Computed values

DFT-r2SCAN gives VH2BO5 (space group P-1) a density of 2.30 g/cm³, an energy above competing phases of 28 meV/atom and a cohesive energy of 5.31 eV/atom. r²SCAN+rVV10 predicts that monoclinic TaSe2Br2 (space group C2/m, no. 12) has a density of 6.48 g/cm³, an energy above competing phases of 43 meV/atom and a cohesive energy of 4.17 eV/atom. DFT-r2SCAN predicts that tetragonal CuAlSn2P4 (space group I-42m, no. 121) has an electronic permittivity by r2SCAN of 11.88. DFT-r2SCAN gives orthorhombic KCd2SnBi (space group Cmcm, no. 63) (non-spin-polarized) a theoretical band gap of 0.00 eV.